Computed values

formula, symmetry, system, theory, defect formation enthalpy with the Fermi energy at midgap [eV]
Y4Ga2O9, P21/c, "N on O's site, site 4e at 0.32 0.73 0.39, in the growth that favours it most", r2SCAN with HSE06 band edges, 2.32
monoclinic HfO2, P21/c, "interstitial Pd, in the growth that favours it most", r2SCAN with HSE06 band edges, 4.07